r²SCAN run on monoclinic TlSr2SbO6 (P21/c) finished: occupation n_5p per Sb atom = 1.1, centroid of the occupied Sb 5p PDOS (E_VBM = 0) = -3.90 eV, occupation n_2p per O atom = 5.1, centroid of the occupied O 2p PDOS (E_VBM = 0) = -1.57 eV
r²SCAN run on monoclinic CuInAl4Se8 (C2) finished: occupation n_3d per Cu atom = 9.8, centroid of the occupied Cu 3d PDOS (E_VBM = 0) = -0.93 eV, occupation n_5s per In atom = 1.0, centroid of the occupied In 5s PDOS (E_VBM = 0) = -6.76 eV, occupation n_5p per In atom = 1.5, occupation n_3p per Al atom = 1.6
r²SCAN+rVV10 run on tetragonal CH3O7PrS (P43) finished: occupation n_5d per Pr atom = 1.1, centroid of the occupied Pr 5d PDOS (E_VBM = 0) = -3.85 eV, occupation n_1s per H atom = 0.5, centroid of the occupied H 1s PDOS (E_VBM = 0) = -6.11 eV, occupation n_2p per C atom = 1.9, centroid of the occupied C 2p PDOS (E_VBM = 0) = -5.87 eV
r²SCAN run on tetragonal Y5Ga2Sb (I4/mcm) finished: occupation n_5s per Sb atom = 1.5, Sb 5s-band center vs. EF (occupied states) = -9.99 eV, occupation n_5p per Sb atom = 3.9, Sb 5p-band center vs. EF (occupied states) = -3.27 eV
r²SCAN run on tetragonal Hf3Fe2Au (P4/mmm) finished: occupation n_5d per Hf atom = 3.1, Hf 5d-band center vs. EF (occupied states) = -2.37 eV, occupation n_3d per Fe atom = 6.9, Fe 3d-band center vs. EF (occupied states) = -1.73 eV, occupation n_5d per Au atom = 9.5, Au 5d-band center vs. EF (occupied states) = -5.46 eV
r²SCAN run on tetragonal Sr2Ag4Sn3Bi (P-4m2) finished: occupation n_6s per Bi atom = 1.9, Bi 6s-band center vs. EF (occupied states) = -11.08 eV, occupation n_6p per Bi atom = 3.7, Bi 6p-band center vs. EF (occupied states) = -2.99 eV
r²SCAN run on monoclinic KVO2(IO3)2 (P21/c) finished: occupation n_3p per K atom = 6.0, centroid of the occupied K 3p PDOS (E_VBM = 0) = -10.77 eV, occupation n_3d per V atom = 2.9, centroid of the occupied V 3d PDOS (E_VBM = 0) = -2.89 eV, occupation n_5p per I atom = 2.2, centroid of the occupied I 5p PDOS (E_VBM = 0) = -4.90 eV
r²SCAN run on orthorhombic La4Rh3Cu (Pmm2) finished: occupation n_3d per Cu atom = 9.7, Cu 3d-band center vs. EF (occupied states) = -3.37 eV
r²SCAN+U run on monoclinic KGeWO5 (C2/c) finished: occupation n_3p per K atom = 6.0, centroid of the occupied K 3p PDOS (E_VBM = 0) = -12.47 eV, occupation n_4s per Ge atom = 0.5, centroid of the occupied Ge 4s PDOS (E_VBM = 0) = -9.19 eV, occupation n_4p per Ge atom = 0.9, centroid of the occupied Ge 4p PDOS (E_VBM = 0) = -5.97 eV
r²SCAN run on monoclinic ZrCoZn11 (C2/m) finished: occupation n_4d per Zr atom = 3.8, Zr 4d-band center vs. EF (occupied states) = -1.91 eV, occupation n_3d per Co atom = 8.1, Co 3d-band center vs. EF (occupied states) = -1.80 eV, occupation n_3d per Zn atom = 10, Zn 3d-band center vs. EF (occupied states) = -7.76 eV
r²SCAN run on cubic TiMnIrZn (F-43m) finished: occupation n_3d per Zn atom = 9.9, Zn 3d-band center vs. EF (occupied states) = -7.58 eV
r²SCAN run on cubic La6Mg23C (Fm-3m) finished: occupation n_5d per La atom = 2.7, La 5d-band center vs. EF (occupied states) = -1.24 eV, occupation n_4f per La atom = 0.1, La 4f-band center vs. EF (occupied states) = -1.08 eV, occupation n_2p per C atom = 3.1, C 2p-band center vs. EF (occupied states) = -1.72 eV